Calculated properties

Compound & Space group & Method & Result \\
\hline
triclinic Sr$_{5}$Cr$_{3}$F$_{19}$ & P1, no. 1 & r2SCAN+U & ΔE$_{f}$ -3.69 eV/atom \\
monoclinic Tl$_{3}$CuTe$_{2}$Se$_{6}$ & C2/m, no. 12 & r2SCAN+rVV10 & real part of the dielectric function at 633 nm 0.23; optical dielectric constant (imaginary part, 633 nm) 29 \\